Computed values

Within r²SCAN+rVV10, GaAlS3 (space group #12) is found to have an effective mass of electrons along the crystallographic b axis of 0.56 m_0, an effective mass m_n* for electrons 6° away from the a axis of 1.2 m_0 and an electron effective mass at 6° from c* of 5.3 m_0. Within r²SCAN+U, InCrCl2F (space group P4/mmm) is found to have an electron eff. mass (ab plane) of 0.55 m_0 and an effective electron mass in the c direction of 7.5 m_0. Within r2SCAN, KIn(SeO3)2 (space group Pnma) is found to have an effective mass of electrons along the crystallographic b axis of 0.49 m_0, an effective electron mass in the c direction of 0.80 m_0 and an electron m* (∥ a) of 3.1 m_0. Within r²SCAN+rVV10, C10H10O4S2 (space group #2) is found to have a m_e* at 7° from b of 1.2 m_0, an electron effective mass at 11° from the c axis of 2.2 m_0 and a m_e* (11° from a*) of 6.1 m_0. CaSc2S4 (space group #63) was studied in r2SCAN, where its electron m* (∥ a) equals 0.34 m_0, its effective mass of electrons along the crystallographic b axis equals 0.91 m_0 and its effective electron mass in the c direction equals 1.6 m_0. RbH2ICl8 (space group #2) was studied in r²SCAN+rVV10, where its electron effective mass along an axis tilted 4 degrees from [1−10] equals 1.9 m_0, its electron effective mass along an axis tilted 15 degrees from [110] equals 6.3 m_0 and its electron effective mass at 6° from the c axis equals 12 m_0. AgGa2AsSe2 (space group I-4m2) was studied in r²SCAN+rVV10, where its electron eff. mass (ab plane) equals 0.065 m_0 and its effective electron mass in the c direction equals 0.13 m_0. Cr4V2O9 (space group #165) was studied in r²SCAN+U, where its electron eff. mass (ab plane) equals 7.0 m_0 and its effective electron mass in the c direction equals 48 m_0. Within r²SCAN+rVV10, VPS4 (space group P-1) is found to have an electron effective mass along an axis tilted 6 degrees from [10−1] of 3.5 m_0, a m_e* at 13° from b of 14 m_0 and an electron effective mass along an axis tilted 17 degrees from [1−11] of 44 m_0. KVHBP2O9 (space group P-1) was studied in r²SCAN+U, where its electron m* (∥ a) equals 2.6 m_0. Within r2SCAN, Tl2Sn2Si2O7 (space group #164) is found to have an electron eff. mass (ab plane) of 0.41 m_0 and an effective electron mass in the c direction of 0.68 m_0. NaAcTi2O6 (space group #44) was studied in r2SCAN, where its effective mass of electrons along the crystallographic b axis equals 0.58 m_0, its electron m* (∥ a) equals 1.1 m_0 and its effective electron mass in the c direction equals 1.1 m_0. Bi3SbTe6 (space group #11) was studied in r²SCAN+rVV10, where its effective mass of electrons along the crystallographic b axis equals 0.099 m_0, its m_e* (14° from a*) equals 0.44 m_0 and its electron effective mass at 14° from the c axis equals 1.6 m_0. Within r²SCAN+rVV10, NbHBr6 (space group P-1) is found to have an effective mass m_n* for electrons 7° away from the a axis of 1.4 m_0, a conduction-band effective mass 23° off the ac-plane normal of 2.4 m_0 and an electron effective mass at 6° from c* of 8.8 m_0. CoSeCl (space group P21/m) was studied in r²SCAN+rVV10, where its effective mass m_n* for electrons 8° away from the a axis equals 0.58 m_0, its effective mass of electrons along the crystallographic b axis equals 0.77 m_0 and its electron effective mass at 8° from c* equals 1.4 m_0. Within r2SCAN, RaLa2H8 (space group Immm) is found to have an electron m* (∥ a) of 0.80 m_0, an effective electron mass in the c direction of 1.5 m_0 and an effective mass of electrons along the crystallographic b axis of 1.9 m_0. C10H14N2O6 (space group C2) was studied in r²SCAN+rVV10, where its effective electron mass in the c direction equals 2.0 m_0. Within r2SCAN, Rb3Sn2(SO4)2Cl3 (space group #12) is found to have an effective mass of electrons along the crystallographic b axis of 0.75 m_0, a conduction-band effective mass normal to the (001) plane of 1.2 m_0 and an electron m* (∥ a) of 9.8 m_0. PbCu3V2O8Cl2 (space group Ibam) was studied in r2SCAN, where its effective electron mass in the c direction equals 2.0 m_0, its effective mass of electrons along the crystallographic b axis equals 26 m_0 and its electron m* (∥ a) equals 35 m_0. YVW2O8 (space group #13) was studied in r²SCAN+U, where its electron effective mass at 5° from the c axis equals 2.1 m_0, its effective mass of electrons along the crystallographic b axis equals 4.4 m_0 and its m_e* (5° from a*) equals 15 m_0. Within r2SCAN, CsK2B4PO10 (space group P-1) is found to have an electron effective mass along an axis tilted 9 degrees from [011] of 0.50 m_0, an electron effective mass along an axis tilted 24 degrees from [11−1] of 0.59 m_0 and a m_e* (3° from a*) of 0.63 m_0. Within r²SCAN+rVV10, InTe (space group #166) is found to have an electron eff. mass (ab plane) of 0.29 m_0 and an effective electron mass in the c direction of 0.22 m_0. When InTe (tetragonal, I4/mcm) is measured, the electron mass is 0.09 m_e. Within r2SCAN, ferroelectric LiNbO3 is found to have an electron eff. mass (ab plane) of 1.9 m_0 and an effective electron mass in the c direction of 1.2 m_0. ordered Cs0.5Na0.5GaH4 (space group #148) was studied in r2SCAN, where its electron eff. mass (ab plane) equals 0.60 m_0 and its effective electron mass in the c direction equals 0.72 m_0.